* VCsAs2O7 (No. 5), ε_biax = +4.5% in the (010) plane, all other strains zero: vdW-DF-cx magnetic moment per atom 0.18 μB per atom
* Ti2PbSr3O9 (No. 164): SCAN heat of formation -2.95 eV atom⁻¹
* C10H4Bi2S2 (P21/c), +2% biaxial strain in the (001) plane, other dimensions held: rVV10 electronic DOS in a window of about ±0.4 eV centered on the Fermi energy 0.115 states/eV per atom, strain energy Es 2.307 meV atom⁻¹, average in-plane normal stress (+ tensile, − compressive) 1.224 GPa
* Mo2WS2Se2Te2 (No. 156), P3m1 ordered phase, 4% dissimilar pairs: LDA computed energy gap 0.00 eV